DFT results

- tetragonal PdFeO₄ (I4₁md): r2SCAN+U saturation magnetic polarisation Js 0.77 T, spin polarization at the Fermi level 19 %
- NaNpP2O7 (C2): DFT-r2SCAN saturation magnetic polarisation Js 0.30 T
- rhombohedral Eu₂PbI₆ (R3̄m): r2SCAN+rVV10 saturation magnetic polarisation Js 0.42 T
- monoclinic VAg₃Cl₇ (Cm): r2SCAN+U+rVV10 saturation magnetic polarisation Js 0.043 T
- tetragonal Pt₆MnMg (P4/mmm): DFT-r2SCAN saturation magnetic polarisation Js 0.42 T, spin polarization at the Fermi level 8 %
- triclinic CsMn(HSO₄)(SO₄)·2H₂O (P1): r2SCAN+U saturation magnetic polarisation Js 0.25 T
- KLi2PbF8 (P-1): DFT-r2SCAN saturation magnetic polarisation Js 0.068 T
- GdVB4 (Pbam): DFT-r2SCAN saturation magnetic polarisation Js 1.32 T, spin polarization at the Fermi level -26 %
- tetragonal ordered Fe₃Ga₀.₅Al₀.₅ (P4/mmm): DFT-r2SCAN saturation magnetic polarisation Js 1.75 T, spin polarization at the Fermi level -46 %
- orthorhombic Pt₆Ni₅Ge (Immm): DFT-r2SCAN saturation magnetic polarisation Js 0.42 T, spin polarization at the Fermi level -64 %
- monoclinic TcCsBr₆ (C2/m): r2SCAN+rVV10 saturation magnetic polarisation Js 0.099 T, spin polarization at the Fermi level 45 %
- tetragonal InNi₄Yb₇Ge₁₂ (P4/m): DFT-r2SCAN saturation magnetic polarisation Js 0.007 T, spin polarization at the Fermi level -8 %
- rhombohedral PuKS₂ (R3̄m): r2SCAN+rVV10 saturation magnetic polarisation Js 0.54 T
- cubic NpUAc₂N₆ (Fm3̄m): DFT-r2SCAN saturation magnetic polarisation Js 0.074 T
- trigonal Ir₂NiSr₃O₉ (P3̄m1): r2SCAN+U saturation magnetic polarisation Js 0.38 T, spin polarization at the Fermi level -100 %
- trigonal PuNaKCl₆ (P3̄1c): r2SCAN+U saturation magnetic polarisation Js 0.16 T